HSE06 gives CrAl3 (space group I4/mmm, tetragonal) (remark: not the ground state) a magnetization M of 0.68 μ_B/atom. LDA gives tetracobalt nitride (space group Pm-3m, cubic) ((001) plane strained biaxially by +1.6%) a magnetization M of 1.21 μ_B/atom. mBEEF gives ErInCu4 (space group F-43m, cubic) (lattice fixed to that of ErAuCu4) a magnetization M of 0.49 μ_B/atom. HSE12s predicts that Zr2VAl3 (space group R-3m, rhombohedral) (uniaxial strain ∥ [0001]: -1.2%) has a magnetization M of 0.31 μ_B/atom.